First-principles data

orthorhombic LaAgAl$_{3}$ (Cmcm); DFT-r2SCAN (remark: metallic, and in good metals electrons carry most of the heat); bulk over shear modulus 2.02; longitudinal sound speed 5.09 km/s; transverse sound speed 2.78 km/s; mean sound speed 3.10 km/s; Debye temperature 334 K; minimum lattice thermal conductivity 0.78 W/(m K)
rhombohedral ZnInAsSe (R3m); r²SCAN+rVV10; bulk over shear modulus 2.23; longitudinal sound speed 4.25 km/s; transverse sound speed 2.25 km/s; mean sound speed 2.51 km/s; Debye temperature 254 K; minimum lattice thermal conductivity 0.56 W/(m K)
orthorhombic PtSc$_{6}$S$_{4}$ (Cmcm); DFT-r2SCAN (remark: metallic, and in good metals electrons carry most of the heat); bulk over shear modulus 1.80; longitudinal sound speed 6.09 km/s; transverse sound speed 3.44 km/s; mean sound speed 3.82 km/s; Debye temperature 429 K; minimum lattice thermal conductivity 1.0 W/(m K)
tetragonal TmCoGa$_{5}$ (P4/mmm); DFT-r2SCAN (remark: metallic, and in good metals electrons carry most of the heat); bulk over shear modulus 1.63; longitudinal sound speed 4.69 km/s; transverse sound speed 2.73 km/s; mean sound speed 3.03 km/s; Debye temperature 354 K; minimum lattice thermal conductivity 0.87 W/(m K)
monoclinic Sr$_{6}$Sb$_{2}$AsP (P2$_{1}$/c); r²SCAN+rVV10; bulk over shear modulus 2.02; longitudinal sound speed 3.82 km/s; transverse sound speed 2.09 km/s; mean sound speed 2.33 km/s; Debye temperature 208 K; minimum lattice thermal conductivity 0.40 W/(m K)
tetragonal La$_{2}$MgPt$_{3}$Ga$_{4}$ (P$\bar{4}$m2); DFT-r2SCAN (remark: metallic, and in good metals electrons carry most of the heat); bulk over shear modulus 3.35; longitudinal sound speed 3.96 km/s; transverse sound speed 1.83 km/s; mean sound speed 2.06 km/s; Debye temperature 226 K; minimum lattice thermal conductivity 0.57 W/(m K)
monoclinic zirconyl sulfate (C2/c); DFT-r2SCAN; bulk over shear modulus 1.64; longitudinal sound speed 5.50 km/s; transverse sound speed 3.19 km/s; mean sound speed 3.54 km/s; Debye temperature 439 K; minimum lattice thermal conductivity 1.1 W/(m K)
tetragonal Sr$_{2}$Pd$_{4}$InSi$_{3}$ (P$\bar{4}$m2); DFT-r2SCAN (remark: metallic, and in good metals electrons carry most of the heat); bulk over shear modulus 2.99; longitudinal sound speed 4.59 km/s; transverse sound speed 2.21 km/s; mean sound speed 2.48 km/s; Debye temperature 274 K; minimum lattice thermal conductivity 0.69 W/(m K)
orthorhombic lanthanum tantalum oxynitride (Pmc2$_{1}$); DFT-r2SCAN; bulk over shear modulus 1.79; longitudinal sound speed 5.87 km/s; transverse sound speed 3.32 km/s; mean sound speed 3.70 km/s; Debye temperature 464 K; minimum lattice thermal conductivity 1.2 W/(m K)
tetragonal Ba$_{3}$Zr$_{2}$Se$_{7}$ (I4/mmm); r²SCAN+rVV10; bulk over shear modulus 2.08; longitudinal sound speed 4.20 km/s; transverse sound speed 2.27 km/s; mean sound speed 2.53 km/s; Debye temperature 242 K; minimum lattice thermal conductivity 0.50 W/(m K)
rhombohedral FeCo$_{3}$Si$_{4}$ (R3); DFT-r2SCAN (remark: metallic, and in good metals electrons carry most of the heat); bulk over shear modulus 1.62; longitudinal sound speed 7.77 km/s; transverse sound speed 4.52 km/s; mean sound speed 5.02 km/s; Debye temperature 678 K; minimum lattice thermal conductivity 1.9 W/(m K)
Sr2BeP2 (Cmc21); DFT-r2SCAN; bulk over shear modulus 1.61; longitudinal sound speed 5.17 km/s; transverse sound speed 3.01 km/s; mean sound speed 3.34 km/s; Debye temperature 341 K; minimum lattice thermal conductivity 0.73 W/(m K)